Task: estimate the r2SCAN meta-GGA result for LaAgAuAl2 (I-4m2, tetragonal).
Answer: resistivity times mean free path along worst axis 13.6 ×10⁻¹⁶ Ω m²

Q: What does r2SCAN meta-GGA give for LiScGe2O6 (P2_1/c, monoclinic)?
A: The mean Bader basin volume (Li) is 3.3 Å³, the mean Bader basin volume (Sc) is 8.4 Å³, the mean Bader basin volume (Ge) is 7.7 Å³ and the mean Bader basin volume (O) is 15.1 Å³.